First-principles data

According to r2SCAN, chalcopyrite zinc silicon arsenide has a clamped-ion dielectric permittivity ε(∞) of 10.95. In experiments on it, the electronic permittivity is 10.475 (along c).
According to r2SCAN, Cs2LiGaF6 (No. 160) has a clamped-ion dielectric permittivity ε(∞) of 2.29, a wavenumber of the lowest optical phonon at the Γ point of 77 cm-1, a frequency of the highest optical mode at the Γ point (LO–TO splitting included) of 521 cm-1 and an average frequency ω_avg of the polar lattice vibrations of 159 cm-1.